Computed values

Crystal, Symmetry, Theory, L* (CIELAB colour), a*, CIELAB b*, C*_ab
Ti3N2, R-3c, DFT (r2SCAN), 76, 0.00, 6, 6